{"formula": "gaseous TiCp(NH2)3", "case": "name: triamido(cyclopentadienyl)titanium", "xc": "ωB97X-D3(BJ)", "smallest titanium–carbon internuclear separation (central atom to ligand) [angstrom]": 2.339, "maximum centre-to-ligand Ti–C distance [angstrom]": 2.406, "central atom–ligand distance d(Ti–N) [angstrom]": 1.906, "minimum Cp–Ti–N angle [°]": 111, "widest Cp-Ti-N bond angle [°]": 126, "smallest N–Ti–N bond angle [°]": 97}